Simulation summary

## Ba2PbHfO6 (space group P4/mmm)
LDA results
computed min. direct gap: 0.763 eV

## ordered Sn$_{0.5}$Si$_{0.5}$O$_2$ (space group P2)
r²SCAN results
a-axis lattice constant: 5.733 Å
b: 5.265 Å
c-axis length: 8.394 Å
calculated density: 4.186 g/cc
mean NN distance: 1.711 Å
interaxial angle β in the conventional cell: 98.04 deg